When one Kr atom in SiO2 glass (one amorphous cell, at its Si9O9 ring bottleneck, nearest atom 2.18 Å from the center in the gas-free matrix, minimum penetrant–matrix distance Kr–O 2.70 Å) is calculated with transition-state theory on r2SCAN+rVV10 (remark: not checked against measurements; a learned potential made the glass; uncertain by an order of magnitude or more), the log10 P at 200 °C for that cell (dilute-gas permeability P in mol/(m·s·Pa)) is -31.9, the log10 P at 400 °C for that cell (dilute-gas permeability P in mol/(m·s·Pa)) is -26.6 and the log10 P at 900 °C for that cell (dilute-gas permeability P in mol/(m·s·Pa)) is -21.3.